We ran harmonic transition-state theory on r2SCAN+rVV10//rev-vdW-DF2 on SiHOCH(CH2N(CH3)2)(CH3)* → SiH* + dmap* on the Ni/Si-terminated NiSi(111) surface (dmap: 1-dimethylamino-2-propoxide) (remark: the same calculation in rev-vdW-DF2 missed its lab check on barriers; the surface itself rearranges; the saddle has no imaginary mode on a rigid slab; the barrier may be too low, as DFT didn't follow the whole path) and found that its lg(k_fwd/s⁻¹) at 200 °C is 12.5, its lg(k_fwd/s⁻¹) at 300 °C is 12.5 and its lg(k_fwd/s⁻¹) at 400 °C is 12.5.
We ran transition-state theory on optB88-vdW//r2SCAN+rVV10 on the reaction O-H* + SiMe2(C2H4CF3)(NMe2) → O-SiMe2(C2H4CF3)* + HNMe2 (SiMe2(C2H4CF3)(NMe2) = (dimethylamino)dimethyl(3,3,3-trifluoropropyl)silane) on amorphous SiO2 with 4.1 OH per nm² (1.45 nm² cell, gas at 10 Pa) (remark: r2SCAN+rVV10 missed its lab check on sticking probabilities; one patch of a glass that a learned potential made; the saddle may be that of another motion; the slab has a lower form) and found that its log10 of the net rate per site in s⁻¹ at 150 °C, ignoring competing reactions is 3.2, its log10 of the net rate per site in s⁻¹ at 250 °C, ignoring competing reactions is 2.3, its log10 of the net rate per site in s⁻¹ at 350 °C, ignoring competing reactions is 1.4 and its log10 of the net rate per site in s⁻¹ at 450 °C, ignoring competing reactions is 0.7.